a-SiO₂ (4.1 OH/nm²), band of the symmetric C-H stretch of CH3 bonded to Si (2 modes per cell) at the reacting site after the step O-H* + SiMe3(OEt) → O-SiMe2(OEt)* + CH4, A_cell = 1.5 nm²
functional: PBEsol
remark: not checked against measurements; one small patch, and a learned potential made the glass; the product may have lower forms
infrared intensity (per cell, field normal to the surface): 1.0 km/mol